Crystal, Space group, System, Theory, Density of states within about 0.4 eV of the Fermi level [states/eV per atom]
HfZrAg2, P4mm, "Nb at the Zr position, Nb doping level: 25%", AM05, 0.548
Hf2TlC, P63/mmc, "B at the C position, 1/8 substitution", PBEsol, 0.308